Simulation summary

BLYP run on (001)-oriented beta-FeB surface (space group Pnma), film 6.0 angstroms in thickness (remark: doubtful: it includes the strain energy of another functional's geometry) finished: surface energy γ = 2.0 J m⁻²
DFT (PBE) run on (10-10)-oriented rhombohedral ordered Sc0.5Ga0.5N surface (space group R-3m), film 4.5 angstroms in thickness finished: surface energy γ = 2.0 J m⁻²
PET-OMAD-S (machine-learned potential) run on HfZrCN (space group R3m), (11-20) surface, 9.7 Å film finished: surface energy γ = 3.3 J m⁻²
DFT (PBE) run on (11-20)-oriented trigonal AgCuCl2 surface (space group P3m1), film 5.9 angstroms in thickness finished: surface energy γ = 0.0 J m⁻²